niobium monophosphide(103) [I4_1md, No. 109] by r2SCAN => surface energy 2.30 J/m2
BaSrInSbO6 [F-43m, No. 216] by r2SCAN => magnetic moment 0.00 μ_B/atom
dititanium trisulfide [C2/m, No. 12] by r2SCAN => elastic shear modulus 62 GPa, tensile modulus 149 GPa
rock-salt tantalum(IV) carbide by derived from r²SCAN and from the RPA on formation and cohesion (on r²SCAN's orbitals) => formation energy difference (RPA − DFT) -0.042 eV per atom